Calculated properties

| Crystal | Symmetry | System | Functional | Remark | Result |
|---|---|---|---|---|---|
| Ru(PF₃)₄ adsorbed on I-precovered Ru(0001) with 2.5 I atoms per nm² | - | A = 1.59 nm² | r2SCAN+rVV10//rev-vdW-DF2 | the same calculation in rev-vdW-DF2 missed its lab check on clean surfaces; an adsorbed state may be short-lived; the layer has a lower arrangement that the search missed; the search may have missed a lower arrangement of the layer | formation energy (reference phases: Ru(s), HF(g), PH₃(g), H₂(g)) -11.27 eV |
| vacancy-compensated Sc-doped Pca2₁ Hf₀.₅Zr₀.₅O₂, Sc on 12.5% of cation sites and vacancies on 3.12% of O sites | - | ε = 0% (biaxial), (001) film, Hf₁₄Zr₁₄Sc₄O₆₂ SQS supercell, uniform P reversal, spacer and polar layers trading places | r2SCAN+rVV10 | - | mean anion displacement relative to the cations 0.447 Å; average effective charge carried by an anion during switching -1.97 e |
| rhombohedral barium titanium oxide | - | In_Ti defect | r²SCAN | - | d_NN(In–O) at q = +1 2.10 Å; Δr(In) from the lattice site, q = +1 0.12 Å; d_NN(In–O) at q = -1 2.13 Å; Δr(In) from the lattice site, q = -1 0.14 Å |
| amorphous Ga-Zn-O with Ga:Zn = 1:2 | - | Ga atom (bonded to 4 O at 1.81 to 1.87 Å), no defects, quench #7 | HSE06 on r2SCAN geometries | such values missed their lab check; a learned potential made the glass | ⁷¹Ga NMR quadrupolar coupling parameter C_Q 11.8 MHz |
| alpha-quartz germanium oxide | P3₁21 | Y_Ge defect, charge +2, spin 3/2, about C1 symmetry, nucleus: O with 1 Ge at 1.83 Å and 1 Y at 2.27 Å, 2.92 Å from the atom with the most spin | r2SCAN on HSE06 geometries | a lower, rearranged state exists; a state with opposed spins is lower; the ground state is unsure; in a test radical the isotropic part was over 25% off the all-electron value | ¹⁷O A_iso -30.2 MHz; axial component of the ¹⁷O hyperfine tensor, (A∥ − A_iso)/2 -39.8 MHz |
| gaseous AsH2(SH) | - | name: (sulfanyl)arsine | binary-encounter-Bethe (BEB) theory on G0W0 levels//ωB97X-D3(BJ) | not checked against measurements | Maxwellian EII rate coefficient at kT_e = 2 eV 3.8e-16 m³/s; Maxwellian EII rate coefficient at kT_e = 3 eV 2.9e-15 m³/s; Maxwellian EII rate coefficient at kT_e = 5 eV 1.7e-14 m³/s; Maxwellian EII rate coefficient at kT_e = 10 eV 7.9e-14 m³/s |
| β-Si₃N₄(0001) (NH₂: 6.0 nm⁻², NH: 6.0 nm⁻²) | - | band of the C-C stretch of CH bonded to two C and Ru (mixed with the bend of CH bonded to two C and Ru; 2 modes per cell) at the reacting site after the step N-H* + Ru(EtCp)(dmpd) → N-Ru(EtCp)* + Hdmpd (dmpd = 2,4-dimethylpentadienyl), simulation cell of 1.5 nm² | rev-vdW-DF2 | such values missed their lab check in r2SCAN+rVV10; the product may have lower forms | intensity-weighted ⟨ν̃_harm⟩ 1349 cm⁻¹ |
| rutile stannic oxide | P4₂/mnm | Ta_Sn–Al_Sn center, charge +1, spin 1/2, about Cs symmetry, nucleus: O with 1 Al at 2.03 Å and 2 Sn at 2.21 to 2.25 Å, with the most spin | HSE06 | - | PAW-sphere p spin population of the atom 0.699 electrons |
| the reaction Cu(iPr-amd)* → Cu* + iPr-amd* on Al-terminated θ-CuAl2(001) precovered with 5.5 C2H5 per nm² | - | 1.83 nm² cell, iPr-amd: N,N'-diisopropylacetamidinate | harmonic transition-state theory on optB88-vdW//rev-vdW-DF2 | the same calculation in rev-vdW-DF2 missed its lab check on clean surfaces' barriers; the surface itself rearranges; the layer rearranges into a higher form than its reference, and a lower one may exist; may be too fast, as any rise to the separated fragments isn't counted | log10 γ (reaction probability per gas-phase collision with the surface, no blocking by the layer, 300 °C) 0.0 |
| Ga₂O₃ (amorphous) | - | Ga atom (bonded to 4 O at 1.76 to 2.14 Å), no defects, quench #5 | r²SCAN | such values missed their lab check; a learned potential made the glass | ⁷¹Ga NMR quadrupolar coupling parameter C_Q 39.5 MHz; EFG asymmetry parameter η 0.65 |
| Ge(111) with a monolayer of H (one on each outermost Ge atom) | - | etch step (*Ge)SiH2F + HCl(g) → *GeH + SiH2ClF(g) (HCl breaking the last Si-Ge back bond), in-plane cell area of 1.25 nm² | r2SCAN+rVV10 | its k-points omit Γ, so the gap may be too wide | E_HOMO − E_vac of the slab before reaction -4.78 eV; lowest unoccupied orbital energy of the initial slab on the absolute vacuum scale -3.30 eV; position of the slab's highest occupied electronic level after the step and loss of any gaseous product (vacuum level set to zero) -4.69 eV |
| La at the Σ5 (310)[001] symmetric tilt grain boundary in fcc Cu | - | one solute atom per 0.81 nm² | r²SCAN | not checked against measurements | free-surface segregation energy, ΔE_seg^FS, relative to substitutional solute in bulk Cu, for the lowest-energy site on either fracture surface (negative = segregation favored) -3.67 eV |
| m-hafnium dioxide | - | Ti_Hf–C_O center, -1 charge state, spin-1/2, at the O site with 4 Hf neighbors at an average distance of 2.20 Å, near-C1 symmetry | r2SCAN on HSE06 geometries | this charge is never the stable one | total spin population on the C atoms 0.69 electrons; total spin population on the Hf atoms 0.11 electrons; total spin population on the O atoms 0.22 electrons; total spin population on the Ti atoms -0.02 electrons |
| a-In–Ga–Zn–O with cation ratio In:Ga:Zn = 3:2:1 | - | In atom (bonded to 6 O; 3.70 Å from the defect) at an O vacancy (charge 0; the missing O was bonded to 1 In, 1 Ga and 1 Zn; nearest metals In at 1.8 Å, Ga at 2.5 Å, Zn at 2.6 Å, Zn at 2.7 Å and In at 3.3 Å) | HSE06 on r2SCAN geometries | such values missed their lab check, which had only other elements; a learned potential made the glass; it may ionize in a larger cell | ¹¹⁵In NMR quadrupolar coupling parameter C_Q -62 MHz |
| interstitial O near the interface of amorphous Al2O3 on amorphous In3GaZn2O8 | - | 1.5 Å into the amorphous Al2O3 from interface 2, bonded to 2 O at charge +2, bonded to 2 Al + 1 Ga at charge -2 | HISS | one site in one model; the defect moves or rebonds away from this site; its depth differs with its charge; the same calculation in HSE06 missed its lab check | E_t − E_v (0/-2), a-In₃GaZn₂O₈ 1.79 eV |
| amorphous SiO₂ with 4.1 OH/nm² | - | reaction O-H* + O-SbCl2* → (O)2SbCl* + HCl (later ligand exchange; following O-H* + SbCl3 → O-SbCl2* + HCl; the grafted Sb is bonded to one O of the surface), surface supercell of 1.45 nm² | transition-state theory on ωB97M-V//r2SCAN+rVV10 with a CCSD(T) cluster correction | r2SCAN+rVV10 missed its lab check on barriers; one patch of a glass that a learned potential made; this method's largest rise lies between other states | log10 k (k in s⁻¹) at 100 °C -0.2; log10 k (k in s⁻¹) at 200 °C 2.4; log10 k (k in s⁻¹) at 300 °C 4.0; log10 k (k in s⁻¹) at 400 °C 5.2 |
| MgO | Fm-3m | Zr on Mg's site, charge +1, 1 unpaired electron, no free-carrier scattering, 1e20 defects/cm³ | r2SCAN + T-matrix and Boltzmann transport | this method missed its lab check on dopants that give free carriers; the defect's scattering is probably a little low; leaves out scattering by the defect's spin or reorientation | phonon thermal conductivity degradation (T = 300 K) 28 %; thermal resistivity increment ΔW (300 K) 7.3 m K/kW |
| the reaction Al(CH2CHCH2)(CH3)* → Al(CH2CHCH2)* + CH3* on Al-terminated Ni2Al3(10-11) | - | - | optB88-vdW//rev-vdW-DF2 | this method puts whole depositions too far uphill | reaction energy with each species adsorbed separately -0.23 eV |
| an O vacancy near the interface of amorphous SiO2 on β-Ga2O3(-201) | - | 3.7 Å into the β-Ga2O3 from interface 1, at a site bonded to 3 Ga | HISS | one site in one model; shallow levels aren't counted; a nearby site is lower; a lower state of another sort isn't counted | preferred charge state for Fermi level at VBM (β-Ga₂O₃) 2 e; preferred charge state for Fermi level at CBM (β-Ga₂O₃) 0.00 e |
| dissociation of adsorbed PtF into adsorbed Pt and F on Pt(111) | - | - | harmonic transition-state theory on optB88-vdW//rev-vdW-DF2 | the same calculation in rev-vdW-DF2 missed its lab check on barriers | log10 k_f(200 °C) in s⁻¹ 0.9; log10 k_f(300 °C) in s⁻¹ 2.9; log10 k_f(400 °C) in s⁻¹ 4.3; lg(k_rev/s⁻¹) at 300 °C, site-normalised, unit coverages 11.0 |
| surface step OH_ads → H_ads + O_ads on D0_23-ZrAl₃(110) (Al-terminated) | - | - | optB88-vdW//rev-vdW-DF2 | not checked against measurements | reaction energy with each species adsorbed separately -0.58 eV |
| amorphous In-Zn-O with In:Zn = 1:2 | - | Zn atom (bonded to 4 O; 3.90 Å from the defect) at an O vacancy (charge 0; the missing O was bonded to 2 In and 1 Zn; nearest metals In at 1.6 Å, Zn at 1.6 Å, In at 2.1 Å, Zn at 2.9 Å and Zn at 3.2 Å) | r²SCAN | such values missed their lab check; a learned potential made the glass | zinc-67 quadrupolar coupling C_Q -15.3 MHz; EFG asymmetry parameter η 0.34 |
| alpha-aluminium oxide | - | Mg_Al–Hf_Al center, charge -1, spin 1/2, about C3 symmetry, nucleus: Hf with 6 O at 2.05 to 2.14 Å, part of the defect and with the most spin | HSE06 | hardly checked against measurements for such a metal; the orbital term is left out, and may be large; the isotropic part lacks core polarization | ¹⁷⁷Hf Fermi contact hyperfine interaction 55.1 MHz; ¹⁷⁷Hf anisotropic hyperfine parameter b (A∥ = a + 2b) 16.8 MHz |
| polar orthorhombic (Pca21) HfO2 with Al on 12.5% of the cation sites and compensating vacancies on 3.12% of the O sites | - | (111) film at -2% biaxial strain, one quasi-random Hf28Al4O62 cell, uniform polarization reversal with the polar and spacer layers swapping roles | r2SCAN+rVV10 | a more distorted form of the stress-free polar phase is lower | volume per cation site at the transition state 32.31 Å³; calculated energy band gap (at the transition state) 4.5 eV |